Simulation summary

Zn diffusion along the Σ7 (321)[-111] symmetric tilt grain boundary in fcc Al; RPBE (remark: the same calculation in r2SCAN missed its lab check); activation enthalpy of diffusion in the [-111] direction, including any defect formation enthalpy 0.78 eV; activation enthalpy of diffusion in the [1-45] direction, including any defect formation enthalpy 0.86 eV; activation energy in the easiest direction minus the bulk value -0.39 eV; minimum Qgb plus segregation energy, relative to lattice diffusion -0.57 eV